When cubic potassium aluminate is calculated with PBEsol, the density is 2.534 g/cm^3, the average nearest-neighbor distance is 2.131 Å, the length of lattice vector a is 8.011 Å and the ⟨d⟩ from the K site to its 20 NNs is 3.380 Å. When it is measured, a = 7.8 Å (cubic, C9 type).
We ran PBEsol on Al2ScInN4 (R3m) and found that its density is 5.538 g/cm^3, its average nearest-neighbor distance is 2.134 Å, its length of lattice vector a is 3.057 Å, its c-axis lattice parameter is 29.98 Å and its ⟨d⟩ from the Al site to its 6 NNs is 2.099 Å.
We ran PBE on TaNb3Bi4 (Pmm2) and found that its density is 11.56 g/cm^3, its average nearest-neighbor distance is 2.888 Å, its length of lattice vector a is 3.850 Å, its lattice parameter b is 3.857 Å, its c-axis lattice parameter is 12.53 Å and its ⟨d⟩ from the Bi site to its 6 NNs is 2.894 Å.
We ran PBEsol on NiCu (Cmmm) and found that its density is 9.355 g/cm^3, its average nearest-neighbor distance is 2.419 Å, its length of lattice vector a is 2.581 Å, its lattice parameter b is 4.092 Å, its c-axis lattice parameter is 4.108 Å and its minimum pair distance r_min around Ni sites is 2.419 Å.
When Pt3Cd3Ga2 (Pmm2) is calculated with PBEsol, the density is 13.06 g/cm^3, the average nearest-neighbor distance is 2.729 Å, the length of lattice vector a is 4.311 Å, the lattice parameter b is 5.800 Å, the c-axis lattice parameter is 5.399 Å and the ⟨d⟩ from the Ga site to its 12 NNs is 2.889 Å.
We ran PBE on AgNiAl (R3m) and found that its density is 7.331 g/cm^3, its average nearest-neighbor distance is 2.525 Å, its length of lattice vector a is 2.851 Å, its c-axis lattice parameter is 18.68 Å and its ⟨d⟩ from the Ni site to its 12 NNs is 2.716 Å.
We ran PBEsol on FeIr3Sn4 (R3) (remark: not the ground state) and found that its density is 13.59 g/cm^3, its average nearest-neighbor distance is 2.672 Å, its length of lattice vector a is 7.269 Å, its c-axis lattice parameter is 8.870 Å and its ⟨d⟩ from the Fe site to its 7 NNs is 2.735 Å.
We ran PBEsol on ordered Si0.5Sn0.5 (P6_3mc) and found that its density is 4.527 g/cm^3, its average nearest-neighbor distance is 2.592 Å, its length of lattice vector a is 4.225 Å, its c-axis lattice parameter is 6.965 Å and its minimum pair distance r_min around Sn sites is 2.592 Å.
We ran PBEsol on ordered Mg0.5Hg0.5Se0.5Te0.5 (R3m) and found that its density is 5.878 g/cm^3, its average nearest-neighbor distance is 2.677 Å, its length of lattice vector a is 4.436 Å, its c-axis lattice parameter is 21.45 Å and its ⟨d⟩ from the Mg site to its 4 NNs is 2.676 Å.
When La3Ge2N3O4 (I-4m2) is calculated with PBE, the density is 7.121 g/cm^3, the average nearest-neighbor distance is 2.146 Å, the length of lattice vector a is 3.842 Å, the c-axis lattice parameter is 21.10 Å and the ⟨d⟩ from the Ge site to its 5 NNs is 1.926 Å.
When La5AlO9 (R3) is calculated with PBE, the density is 5.957 g/cm^3, the average nearest-neighbor distance is 2.175 Å, the length of lattice vector a is 6.566 Å, the c-axis lattice parameter is 19.39 Å and the ⟨d⟩ from the Al site to its 4 NNs is 1.809 Å.
We ran PBE on AlB5P6 (Cm) and found that its density is 2.816 g/cm^3, its average nearest-neighbor distance is 2.001 Å, its length of lattice vector a is 5.777 Å, its lattice parameter b is 10.02 Å, its c-axis lattice parameter is 5.768 Å and its interaxial angle β in the conventional cell is 109.5 degrees.
We ran PBEsol on B20 cobalt monosilicide (P2_13) (-0.5% biaxial strain parallel to (001)) and found that its density is 6.832 g/cm^3, its average nearest-neighbor distance is 2.301 Å, its smallest first-neighbour distance of silicon is 2.301 Å, its d_max from Si to its first coordination shell is 2.725 Å and its out-of-plane strain normal to (001) is 0.403 %. Experiment gives unstrained CoSi (P213) a density of 6.56 g/cm³ (300 K).
When rock-salt germanium selenide is calculated with r2SCAN, the density is 5.683 g/cm^3, the average nearest-neighbor distance is 2.808 Å, the length of lattice vector a is 5.617 Å and the ⟨d⟩ from the Se site to its 6 NNs is 2.808 Å. When GeSe (Fm-3m) is measured, a = 5.73 Å (high-temperature cubic B1). When GeSe (Pnma) is measured, the density is 5.6 g/cm³.
We ran rev-vdW-DF2 on Ge2Sc2S5 (P-3m1) and found that its density is 3.530 g/cm^3, its average nearest-neighbor distance is 2.598 Å, its length of lattice vector a is 3.762 Å, its c-axis lattice parameter is 15.18 Å and its ⟨d⟩ from the Sc site to its 3 NNs is 2.480 Å.
We ran PBEsol on RhTe (rhodium monotelluride) (P6_3/mmc) and found that its density is 9.831 g/cm^3, its average nearest-neighbor distance is 2.704 Å, its length of lattice vector a is 4.006 Å, its c-axis lattice parameter is 5.602 Å and its ⟨d⟩ from the Rh site to its 8 NNs is 2.728 Å. Measurements on RhTe (P63/mmc) find a = 3.99 Å (NiAs type).